Within GFN1-xTB (tight binding), 3C-silicon carbide (F-43m) (ε_[110] = -1%, uniaxial) is found to have a directionally averaged hole effective mass (harmonic mean) of 0.726 m0, a strain energy E<sub>s</sub> of 1.245 meV per atom and a uniaxial stress σ (positive in tension) of -3.566 GPa. Experiment gives unstrained SiC (3C, F-43m) a hole mass of 0.45 m_e.
ScAgSe<sub>2</sub> (P-3m1) (+1.5% isotropic strain within the (0001) plane) was studied in DFT-LDA, where its directionally averaged hole effective mass (harmonic mean) equals 0.232 m0.